Computed values

r²SCAN run on lanthanum lutetium lithium oxide La3LuLi4O4 (space group I4mm), at the lattice parameters of La3LuAg4O4 (remark: without LO-TO splitting) finished: top zone-centre optical mode = 563 cm^-1
r²SCAN run on CdZn2S2Se (space group C222), +1% biaxial strain in the (001) plane finished: lowest q = 0 optical phonon frequency ν_opt (minus sign if imaginary) = 30.15 cm^-1
rSCAN run on tin lead silicide SnPb6Si (space group P3m1) finished: near-Fermi-level density of states (DOS, window half-width ≈ 0.2 eV) = 0.307 states/eV per atom
HSE06 run on ZrHf2SiO8 (space group I-4) (remark: doubtful: it includes the strain energy of another functional's geometry) finished: ΔH_mix relative to Zr3SiO8 (I-42m) and Hf3SiO8 (I-42m) = 0.545 meV/atom
PBEsol run on W-Co-Al-Cu compound WCo3AlCu (space group I4/mmm) finished: near-Fermi-level density of states (DOS, window half-width ≈ 0.4 eV) = 0.987 states/eV per atom, spin polarization around the Fermi energy = -20.92 %, G_Hill = 106.1 GPa, E_Hill = 274.2 GPa, highest Γ-point phonon frequency of the simulation cell = 350.4 cm^-1, maximum local spin moment = 0.609 Bohr magnetons
r²SCAN run on Ba-Mg-Ga compound BaMgGa (space group P4/nmm) finished: volumetric mass density = 4.178 g/cm3, mean nearest-neighbour (NN) spacing = 3.101 angstrom, a-axis lattice constant = 4.772 angstrom, cell length c = 8.076 angstrom, mean distance between the gallium site and the 4 closest atoms = 2.876 angstrom
HSE06 run on lanthanum gold selenide LaAuSe2 (space group C2/m) finished: computed band gap = 1.89 eV
LDA run on Ge7C (space group Cm) finished: volume = 19.3 Å3/atom
PBEsol run on Y2Se3 (space group C2/m) finished: computed minimum vertical band gap = 1.563 eV
TASK run on sodium lithium selenide NaLiSe (space group F-43m) finished: computed band gap = 4.93 eV
r2SCAN+D3(BJ)-ATM run on rubidium potassium sodium sulfide RbKNa2S2 (space group P4mm) finished: highest Γ-point phonon frequency of the simulation cell = 245.1 cm^-1, ΔH_mix relative to KNaS (P4/nmm) and RbNaS (P4/nmm) = 4.422 meV/atom
HSE06 run on Cd2SSe (space group I-42d) (remark: doubtful: it includes the strain energy of another functional's geometry) finished: energy relative to the P-4m2 phase = -2.46 meV/atom
rVV10 run on magnesium gallium sulfide Mg2Ga2S5 (space group P-3m1) (remark: without LO-TO splitting) finished: top zone-centre optical mode = 437 cm^-1
r²SCAN run on strontium tin telluride SrSn2Te3 (space group P-3m1) finished: ΔHf = -0.81 eV per atom
r²SCAN run on rhenium iron boride ReFeB2 (space group Amm2) finished: lowest q = 0 optical phonon frequency ν_opt (minus sign if imaginary) = 169.2 cm^-1
PET-OMat-S (machine-learned potential) run on hafnium titanium vanadium nitride HfTiVN3 (space group P3m1), (0001)-plane biaxial strain: -0.8% finished: volume = 10.0 Å3/atom
PET-OMat-S (machine-learned potential) run on Sc-Sn compound Sc2Sn (space group P63/mmc) finished: ΔHf = -0.56 eV per atom
WC run on Ta-Rh-Ir compound TaRhIr2 (space group P4/mmm) finished: near-Fermi-level density of states (DOS, window half-width ≈ 0.2 eV) = 0.404 states/eV per atom, average vF = 5.975 10⁵ m/s
PBEsol run on cesium lithium cadmium sulfide CsLiCdS2 (space group I-4m2) finished: effective mass of electrons = 0.24 m0
RPA@r2SCAN run on RbKH2Cl4 (space group I422) finished: ΔHf = -1.39 eV per atom
MACE-MPA-0 (machine-learned potential) run on W-Mn-Co-Ga compound WMnCoGa (space group I4/mmm) finished: ΔHf = -0.11 eV per atom
PBEsol run on AgBO2 (space group C2/m) finished: effective mass of electrons = 0.72 m0
LDA run on zirconium copper germanide ZrCuGe2 (space group P4/nmm) finished: volume = 15.7 Å3/atom
PBEsol+D3 run on TlBaO6I (space group P312) finished: computed band gap = 1.28 eV